First-principles data

With RPBE, we obtain for diffusive transport of boron along the Ir(111)/TiN(111) coincidence interface (TiN terminated by N) (16:13 surface unit cells, twist angle 13.9°, in-plane strain in TiN of 0.8% and 0.8%) (remark: the same calculation in r2SCAN missed its lab check; an idealized interface) an energy difference between substitutional B and the most stable state of B there of 0.00 eV and an E(B_i) − E(most stable B state there) of 0.38 eV.

Calculations on B diffusion along the coincidence interface of Rh(111) with bcc Ta(110) (domain matching at 6:5 surface unit cells, 19.5° twist, Ta carrying strains of -0.4% and -2.4%) with RPBE (remark: the same calculation in r2SCAN missed its lab check; an idealized interface) yield an energy difference between substitutional B and the most stable state of B there of 0.94 eV and an E(B_i) − E(most stable B state there) of 0.00 eV.